DFT results

rev-vdW-DF2//r2SCAN+rVV10 gives Si(111), with one H on each top Si atom, after replacing 2.6 H per nm² by I (1.15 nm² cell) (remark: r2SCAN+rVV10 missed its lab check on level shifts) a shift of the vacuum level from the unmodified surface (against the potential deep in the slab) of 0.35 eV.